Computed values

Compound & Space group & Method & Result \\
\hline
Ba4Pd3Ge & Pmm2 & r²SCAN & mean atoms-in-molecules (AIM) charge on Ba 1.14 e; mean atoms-in-molecules (AIM) charge on Pd -1.15 e; mean atoms-in-molecules (AIM) charge on Ge -1.12 e \\
Y2Cu6Ga & P-3m1 & r²SCAN & mean atoms-in-molecules (AIM) charge on Y 1.67 e; mean atoms-in-molecules (AIM) charge on Cu -0.48 e; mean atoms-in-molecules (AIM) charge on Ga -0.48 e \\
uranium diarsenide (UAs2) & Pnma & r²SCAN & mean atoms-in-molecules (AIM) charge on U 1.66 e; mean atoms-in-molecules (AIM) charge on As -0.83 e \\
CdTlSb & Pnma & r2SCAN+rVV10 & mean atoms-in-molecules (AIM) charge on Cd 0.31 e; mean atoms-in-molecules (AIM) charge on Tl 0.31 e; mean atoms-in-molecules (AIM) charge on Sb -0.62 e \\
Y3RhIrPtZn3 & P-6 & r²SCAN & mean atoms-in-molecules (AIM) charge on Y 1.71 e; mean atoms-in-molecules (AIM) charge on Rh -1.29 e; mean atoms-in-molecules (AIM) charge on Ir -1.97 e; mean atoms-in-molecules (AIM) charge on Pt -1.79 e; mean atoms-in-molecules (AIM) charge on Zn -0.03 e \\
Y8GeAs3Te3 & R-3m & r2SCAN+rVV10 & mean atoms-in-molecules (AIM) charge on Y 1.61 e; mean atoms-in-molecules (AIM) charge on Ge -2.12 e; mean atoms-in-molecules (AIM) charge on As -2.05 e; mean atoms-in-molecules (AIM) charge on Te -1.53 e \\
CoCr2Se4 & C2/m & r²SCAN & mean atoms-in-molecules (AIM) charge on Co 0.85 e; mean atoms-in-molecules (AIM) charge on Cr 1.24 e; mean atoms-in-molecules (AIM) charge on Se -0.83 e \\
Fr2AuOH & P21/m & r2SCAN+rVV10 & mean atoms-in-molecules (AIM) charge on Fr 0.82 e; mean atoms-in-molecules (AIM) charge on Au -0.79 e; mean atoms-in-molecules (AIM) charge on O -1.34 e; mean atoms-in-molecules (AIM) charge on H 0.49 e \\
antiperovskite MgCo3C & - & r²SCAN & mean atoms-in-molecules (AIM) charge on Mg 1.60 e; mean atoms-in-molecules (AIM) charge on Co -0.11 e; mean atoms-in-molecules (AIM) charge on C -1.27 e \\
YRh2Si & P63/mmc & r²SCAN & mean atoms-in-molecules (AIM) charge on Y 1.69 e; mean atoms-in-molecules (AIM) charge on Rh -1.09 e; mean atoms-in-molecules (AIM) charge on Si 0.49 e \\
sodium gadolinium sulfide (NaGdS2) & R-3m & r²SCAN & mean atoms-in-molecules (AIM) charge on Na 0.87 e; mean atoms-in-molecules (AIM) charge on Gd 1.93 e; mean atoms-in-molecules (AIM) charge on S -1.40 e \\
Rb3WH7 & Fmm2 & r²SCAN & mean atoms-in-molecules (AIM) charge on Rb 0.81 e; mean atoms-in-molecules (AIM) charge on W 1.45 e; mean atoms-in-molecules (AIM) charge on H -0.55 e \\
NaLuZn2F8 & I422 & r²SCAN & mean atoms-in-molecules (AIM) charge on Na 0.91 e; mean atoms-in-molecules (AIM) charge on Lu 2.38 e; mean atoms-in-molecules (AIM) charge on Zn 1.52 e; mean atoms-in-molecules (AIM) charge on F -0.79 e \\
AgHfGeO5 & C2/c & r²SCAN & mean atoms-in-molecules (AIM) charge on Ag 1.04 e; mean atoms-in-molecules (AIM) charge on Hf 2.77 e; mean atoms-in-molecules (AIM) charge on Ge 2.49 e; mean atoms-in-molecules (AIM) charge on O -1.26 e \\
KYCu2P2 & P-3m1 & r²SCAN & mean atoms-in-molecules (AIM) charge on K 0.76 e; mean atoms-in-molecules (AIM) charge on Y 1.82 e; mean atoms-in-molecules (AIM) charge on Cu -0.02 e; mean atoms-in-molecules (AIM) charge on P -1.27 e \\
BaLaAu2 & Pmn21 & r²SCAN & mean atoms-in-molecules (AIM) charge on Ba 1.18 e; mean atoms-in-molecules (AIM) charge on La 1.49 e; mean atoms-in-molecules (AIM) charge on Au -1.34 e \\
Ti3Sn2O10 & Cmm2 & r²SCAN & mean atoms-in-molecules (AIM) charge on Ti 2.39 e; mean atoms-in-molecules (AIM) charge on Sn 2.62 e; mean atoms-in-molecules (AIM) charge on O -1.24 e \\
KRh2Se4 & P2/m & r2SCAN+rVV10 & mean atoms-in-molecules (AIM) charge on K 0.81 e; mean atoms-in-molecules (AIM) charge on Rh 0.35 e; mean atoms-in-molecules (AIM) charge on Se -0.38 e \\
NbW2Fe9 & R-3m & r²SCAN & mean atoms-in-molecules (AIM) charge on Nb 1.18 e; mean atoms-in-molecules (AIM) charge on W 0.23 e; mean atoms-in-molecules (AIM) charge on Fe -0.18 e \\
SrNi2(AsO4)2·2H2O & C2/m & r2SCAN+U & mean atoms-in-molecules (AIM) charge on Sr 1.70 e; mean atoms-in-molecules (AIM) charge on Ni 1.40 e; mean atoms-in-molecules (AIM) charge on H 0.64 e; mean atoms-in-molecules (AIM) charge on As 2.82 e; mean atoms-in-molecules (AIM) charge on O -1.27 e \\
perovskite thallium manganese trifluoride & - & r2SCAN+U & mean atoms-in-molecules (AIM) charge on Tl 0.88 e; mean atoms-in-molecules (AIM) charge on Mn 1.65 e; mean atoms-in-molecules (AIM) charge on F -0.84 e \\
NaAg2LuF8 & I422 & r²SCAN & mean atoms-in-molecules (AIM) charge on Na 0.92 e; mean atoms-in-molecules (AIM) charge on Ag 1.27 e; mean atoms-in-molecules (AIM) charge on Lu 2.39 e; mean atoms-in-molecules (AIM) charge on F -0.73 e \\
Rb2SrBr4 & Pbam & r2SCAN+rVV10 & mean atoms-in-molecules (AIM) charge on Rb 0.84 e; mean atoms-in-molecules (AIM) charge on Sr 1.59 e; mean atoms-in-molecules (AIM) charge on Br -0.82 e \\
AgPaCl6 & C2/m & r2SCAN+rVV10 & mean atoms-in-molecules (AIM) charge on Ag 0.66 e; mean atoms-in-molecules (AIM) charge on Pa 2.66 e; mean atoms-in-molecules (AIM) charge on Cl -0.55 e \\